DFT results

Calculations on monoclinic sodium cadmium oxide Na₂CdO₂ (C2/c) with r2SCAN+U yield an average volume per atom of 15 Å³/atom.

With DD-RSH-CAM, we obtain for tetragonal lithium aluminum hydride (I4̄) a computed electronic band gap of 9.0 eV.

With evGW0 from PBE, we obtain for LiBr3 (C2/m) an evGW0 direct band gap of 3.67 eV.

With r2SCAN+rVV10, we obtain for tetragonal rubidium magnesium palladium fluoride Rb₂MgPdF₆ (I4/mmm) a calculated density of 4.58 g cm⁻³ and an E_coh of 4.15 eV atom⁻¹.

Calculations on orthorhombic lanthanum aluminum sulfide LaAlS₃ (Pnma) with DFT (PBE) yield a computed electronic band gap of 0.8 eV.

Calculations on monoclinic Li16 Mn6 O23 Se1 (Cm) with r2SCAN+U yield an average volume per atom of 9 Å³/atom.

With DFT (PBE), we obtain for polar lithium osmate a formation energy per atom of -1.4 eV atom⁻¹.

Calculations on monoclinic sodium zinc titanium oxide Na₂ZnTiO₄ (Pc) with r2SCAN meta-GGA yield a magnetic moment of 0.0 μ_B/atom.